Simulation summary

zinc-blende gallium monoarsenide in #216, As vacancy neighboring Te on the As site, net spin moment: 0 μB for charge +2, 1 μB for charge +1 / HISS (remark: one charge is never the lowest (negative U); this method missed its lab check) / transition level above valence band (+2/+1): 0.88 eV / transition level below conduction band (+2/+1): 0.84 eV
hafnium zirconate in #7, H at an interstitial site neighboring Sc on the Hf site, polar orthorhombic phase, Hf and Zr in alternate (001) planes, charge +1, spin 1/2, about C1 symmetry, nucleus: O with 2 Hf at 2.02 to 2.23 Å and 1 Zr at 2.17 Å, 2.57 Å from the atom with the most spin / PBEsol on HSE06 geometries / isotropic ¹⁷O hyperfine coupling a: -10.3 MHz / axial ¹⁷O hyperfine coupling b (A∥ = a + 2b): -21.3 MHz / quadrupole coupling eQVzz/h of ¹⁷O: 1.86 MHz / net spin on the atom (in its Voronoi cell): 0.137 electrons